compound & system & functional & shortest bond length C-O [Å] & longest bond length C-O [Å] & bond length C-C [Å] & height above the adsorbate-free surface's top heavy atom [Å] \\
\hline
bare zinc-blende ZnS(110) & C atom (bonded to 2 O and C) of intact adsorbed acetic acid, coverage 0.82 per nm² & r2SCAN+rVV10 & 1.23 & 1.32 & 1.49 & 2.1 \\